Calculated properties

| Compound | Case | Theory | Remark | 0/-1 trap level above the valence band edge of amorphous In3GaZn2O8 [eV] |
|---|---|---|---|---|
| substitutional C on an O site with added H near the amorphous Al2O3/amorphous In3GaZn2O8 interface | 0.3 angstroms inside the Al2O3 (amorphous) from interface 1 | TASK | one site in one model; a metastable level in HSE06; the same calculation in HSE06 missed its lab check | 1.01 |